Computed values

rock-salt GaTe (space group Fm-3m, #225) (ε_[111] = -1%, uniaxial) was studied in DFT (r2SCAN), where its minimum optical phonon frequency ω_min at the Γ point (imaginary modes negative) equals 70.64 1/cm.